Compound & Space group & Theory & Calculated band gap [eV] \\
\hline
rocksalt manganese mononitride & Fm-3m & DFT-r2SCAN & 0.00 \\
Rb₂PoF₆ & I4/m & PBE0 & 7.05 \\
EuAlSi & P6₃/mmc & DFT-r2SCAN & 0.00 \\
CsFeF4 & P4/mmm & DFT-PBE & 1.32 \\